Q: What does DFT (PBEsol) give for HgS (Cmcm)?
A: The density of states within about 0.4 eV of the Fermi energy is 0.356 states/eV per atom.